Calculated properties

## GaAlS3 [Cm]
PET-MAD-S 1.6 (machine-learned potential) results
remark: without LO-TO splitting
highest zone-center phonon: 484 cm⁻¹

## (100) SrCaTi2O6 surface [I-42m], 5.5 Å thin film
rigid-ion Morse (force field) results
surface energy: 1.34 J/m²

## AuAg3, film, in (111) orientation,, around 10 angstroms thick, outermost silver swapped out for indium
DFT (PBE) results
remark: doubtful
density of states within about 0.2 eV of the Fermi level: 0.251 states/eV per atom

## Sn2Ge3SiN8 [Pm], neutral N vacancy (V_N) (site 7 of 8), 28-atom simulation cell
DFT (PBE) results
remark: doubtful
net spin moment of the cell: 0.297 μB
largest spin moment on one atom: 0.075 μB